DFT results

| Formula | Space group | Method | Remark | Result |
|---|---|---|---|---|
| BaSbF$_7$ | P2$_1$/c, No. 14 | DFT (r2SCAN) | - | density-of-states mass of conduction electrons 0.89 m₀; effective DOS N$_c$ (T = 300 K) 2.1e+19 cm⁻³; energy difference between the first and second conduction bands 0.53 eV; hole density-of-states effective mass 28 m₀; hole effective density of states (Nv) at 300 K 3.7e+21 cm⁻³; VB1–VB2 splitting 0.00 eV |
| Hg$_3$(AsO$_4$)Br | P2$_1$3, No. 198 | r2SCAN shifted to the HSE06 gap | - | refractive index in the long-wavelength limit 2.35; high-frequency dielectric constant 5.52; refractive index at 589 nm 2.53; Abbe number 8.1; photon energy at which the direct absorption coefficient reaches 1 μm⁻¹ 3.09 eV; calculated absorption onset relative to the band gap 0.08 eV |
| ZrPdAl | P$\bar{6}$2m, No. 189 | DFT (r2SCAN) | metallic, and in good metals electrons carry most of the heat | bulk/shear modulus ratio 2.31; longitudinal wave velocity 5.73 km/s; v$_t$ 3.00 km/s; average sound velocity 3.36 km/s; Debye characteristic temperature 384 K; lower limit of lattice thermal conductivity 0.96 W m⁻¹ K⁻¹ |
| Nb$_4$SiC$_2$As | P$\bar{6}$m2, No. 187 | DFT (r2SCAN) | - | Nb 4d orbital occupancy per atom 4.1; Nb 4d-band center vs. E$_F$ (occupied states) -3.56 eV; Si 3p orbital occupancy per atom 2.8; Si 3p-band center vs. E$_F$ (occupied states) -3.07 eV; C 2p orbital occupancy per atom 3.2; C 2p-band center vs. E$_F$ (occupied states) -4.62 eV |